ωB97M-V/SMD//B3LYP-D4 predicts that the oxidation of the Ge–H bond in the SiGe cluster model GeH₂(SiH₃)–H by H₂SO₅ in aqueous solution (3 further explicit waters, etchant at 1 mol/L, its parts already together, one-step oxidation) (remark: this method missed its lab check; the change with temperature is unreliable; B3LYP-D4 and ωB97M-V disagree, so the saddle may be misplaced; probably too high, as this functional overestimates saddles with a long O-O bond; ωB97M-V's barriers for Ge and SiGe are far above those from measured etch rates) has an effective activation Gibbs energy at 80 °C (maximum rise above the lowest preceding minimum, reactants included) of 142.2 kJ mol⁻¹, a lg(k/s⁻¹) per bond from Eyring theory at 80 °C and c(preassociated etchant) = 1 mol/L of -8.2, an effective activation Gibbs energy at 130 °C (maximum rise above the lowest preceding minimum, reactants included) of 150.2 kJ mol⁻¹ and a lg(k/s⁻¹) per bond from Eyring theory at 130 °C and c(preassociated etchant) = 1 mol/L of -6.5. optB88-vdW//rev-vdW-DF2 predicts that an adlayer of atomic Ni on Al-terminated NiAl(100) (1.0 nm² cell) (remark: not checked against measurements) has a mean formation energy per adsorbate under Ni-rich conditions (μ_Ni of the bulk solid) at 1.0 nm⁻² of -0.28 eV, a mean formation energy per adsorbate under Ni-rich conditions (μ_Ni of the bulk solid) at 10.0 nm⁻² of -0.31 eV, a mean formation energy per adsorbate under Ni-rich conditions (μ_Ni of the bulk solid) at 12.1 nm⁻² of -0.29 eV and a mean formation energy per adsorbate under Ni-rich conditions (μ_Ni of the bulk solid) at 23.1 nm⁻² of -0.03 eV. r2SCAN predicts that Sn diffusion along the coincidence interface of Cu(111) with C-terminated 3C-SiC(-1-1-1) (matched at 13:9 surface cells, rotated by 13.9°, SiC strained by -1.4% and -1.4%) (remark: this method missed its lab check; an idealized interface) has a Sn_Cu–V_Cu pair migration barrier along [1̄01] of 1.30 eV and a Sn_Cu–V_Cu pair migration barrier along [12̄1] of 1.30 eV. LC-ωPBE-D3(BJ)/SMD//B3LYP-D4 predicts that the aqueous cleavage of the B-O bond of B(OH)2-OSi(OH)3 (a cluster model of borosilicate glass) by acid hydrolysis with H3O⁺ (4 further explicit waters, etchant at 1 mol/L, associative path) (remark: this method missed its lab check; the change with temperature is unreliable; probably too high, as the hydronium must stay beside the bond) has a log10 of the reaction rate per bond in 1/s from the Eyring equation at 80 °C with 1 M etchant of 1.4 and a log10 of the reaction rate per bond in 1/s from the Eyring equation at 160 °C with 1 M etchant of 1.5. HSE06 on r2SCAN geometries gives a Zn atom (bonded to 4 O; 3.24 Å from the defect) at an O vacancy holding two H (charge 0; as two H on metals; the missing O was bonded to 3 In and 1 Zn; nearest metals Zn at 1.9 Å, In at 2.1 Å, In at 2.2 Å, In at 2.8 Å and In at 3.0 Å) in amorphous indium-zinc oxide (1:1 In:Zn) (remark: such values missed their lab check; a learned potential made the glass) a C_Q(⁶⁷Zn) of -17.4 MHz. r2SCAN-D4//rev-vdW-DF2 gives solid W(C5H8N2)(CO)5 (C5H8N2 has SMILES Cn1[c-][n+](C)cc1) (molecular crystal, space group Cc, 4 formula units per primitive cell, hypothetical packing copied from the Cr analogue) (remark: the same calculation in rev-vdW-DF2 missed its lab check on differences between like compounds; melting and decomposition are ignored; this method overstates metal-organics' vapor pressures, on average over tenfold) a log10 of the vapor pressure in Pa at 25 °C of -0.7, a log10 of the vapor pressure in Pa at 50 °C of 0.7, a log10 of the vapor pressure in Pa at 100 °C of 3.0, a log10 of the vapor pressure in Pa at 150 °C of 4.7 and a sublimation temperature T_sub at a vapour pressure of 1 mmHg of 353 K. PW6B95-D3(BJ)//ωB97X-D3(BJ) gives the gas-phase protolysis Al(CH3)3 + CH3SH → Al(CH3S)(CH3)2 + CH4 (remark: the same calculation in ωB97M-V missed its lab check on activation energies) a H(TS) − H(separated reactants) at 298 K on the singlet (S = 0) surface of 8.4 kJ mol⁻¹. HSE06+rVV10 on r2SCAN+rVV10 geometries predicts that isolated Zn atom on defective free-standing ML GaS (one V_S, upper face) (remark: the same calculation in r2SCAN+rVV10 missed its lab check; may not be converged; a lower state that displaces an atom of the sheet isn't counted) has an Eb at the lowest-energy site, relative to the free atom (positive = bound) of 0.21 eV and a relative energy of the deepest site (zero: adatom on pristine sheet) of -0.07 eV.